Simulation summary

1. Hf₂Mn₃Fe (space group R3̄m, rhombohedral), +0.75% biaxial strain in the (10-10) plane: SevenNet-l3i5 (machine-learned potential) E_strained − E_unstrained 0.909 meV/atom, mean biaxial stress (tension positive) 1.315 GPa
2. NaCl-type tin(II) selenide, started as Pmmn: DFT (LDA) (remark: doubtful: it includes the strain energy of another functional's geometry) energy relative to the Cmcm phase -5.85 meV/atom
3. HfCo₅ (space group F4̄3m, cubic): DFT-HSE06 calculated energy gap 0.00 eV
4. La₃AuN₃ (space group P4/mmm, tetragonal), +2.25% uniaxial strain along [100]: r²SCAN+SOC electronic density of states near the Fermi level (within about 0.2 eV) 0.253 states/eV per atom, E_strained − E_unstrained 4.505 meV/atom, uniaxial tensile stress (negative in compression) 3.467 GPa
5. NiAs-type magnesium sulphide (space group P6₃/mmc, hexagonal): PET-OMAD-S (machine-learned potential) heat of formation -1.47 eV atom⁻¹ [experiment: MgS (Fm-3m): formation enthalpy = -346 kJ/mol (298.15 K)]
6. PbSn₂ZnS₄ (space group P4mm, tetragonal): DFT-PBEsol heat of formation -0.42 eV atom⁻¹
7. SnV₂S₅Te (space group P3m1, trigonal): PBEsol+SOC magnetic moment per atom 0.16 μB/atom
8. MoAl₂ (space group P6₄22, hexagonal): DFT-PBEsol electronic density of states near the Fermi level (within about 0.2 eV) 0.761 states/eV per atom
9. Li₃NbS₂Se₂ (space group Cmm2, orthorhombic), -1.6% biaxial strain in the (100) plane: DFT-PBEsol atomic volume 27.8 Å3/atom
10. Ni₃In (space group I4/mmm, tetragonal): DFT-PBEsol (remark: without LO-TO splitting) highest Γ-point phonon frequency 261 cm⁻¹
11. BaAu (space group Pnma, orthorhombic): DFT-PBEsol electronic density of states near the Fermi level (within about 0.2 eV) 0.626 states/eV per atom
12. ScCsSe₂O₈ (space group P3̄m1, trigonal), on the lattice of ScTlSe2O8: DFT-HSE06 electron effective mass 0.61 m_0
13. Fe3B2 (space group P4/mbm): DFT (LDA) magnetic moment per atom 0.98 μB/atom
14. half-Heusler VCoGe: DFT-r2SCAN reciprocal of the direction-averaged inverse hole effective mass 1.389 m_0, GH 100.0 GPa, isotropic Young's modulus in the Voigt–Reuss–Hill (VRH) scheme 255.9 GPa, energy relative to the P4/nmm phase -387.3 meV/atom, ν_VRH 0.279
15. In₃GaSe₃S (space group R3m, rhombohedral), +2.4% shear strain between [11-20] and [0001]: r²SCAN+D3(BJ) electron effective mass 0.13 m_0
16. Ba₅Mg (space group C2/m, monoclinic): r²SCAN+SOC heat of formation 0.02 eV atom⁻¹
17. KLaSSe (space group R3m, rhombohedral): DFT-r2SCAN atomic volume 30.7 Å3/atom
18. CaHgPH (space group P6₃mc, hexagonal): SevenNet-l3i5 (machine-learned potential) heat of formation -0.45 eV atom⁻¹
19. Ba₂Cu₂Cd₂O₅ (space group C2/m, monoclinic): DFT-PBEsol (remark: doubtful) static dielectric constant ε0 25.1
20. Y2Ag2MgGa2 (space group P1), Cm order: HSE03+SOC calculated energy gap 0.00 eV
21. Ta₃W (space group Immm, orthorhombic), +3.6% shear strain between [100] and [010]: DFT-r2SCAN electronic density of states near the Fermi level (within about 0.2 eV) 0.889 states/eV per atom, average Fermi velocity 5.038 10⁵ m/s, E_strained − E_unstrained 4.135 meV/atom, shear stress 2.114 GPa
22. Sr₂MgBr₆ (space group C2/m, monoclinic): LDA (VWN) calculated energy gap 3.09 eV
23. SiMnSe4 (space group C2/m), on the lattice of TiMnSe4: DFT-HSE06 electronic density of states near the Fermi level (within about 0.2 eV) 0.066 states/eV per atom, near-EF spin polarization 94.06 %, maximum local spin moment 3.643 μB
24. Pd2Pt3Ni2 (space group I4mm), on the lattice of Co2Pt3Ni2: DFT-PBEsol electronic density of states near the Fermi level (within about 0.2 eV) 1.572 states/eV per atom, near-EF spin polarization -14.11 %, maximum local spin moment 0.578 μB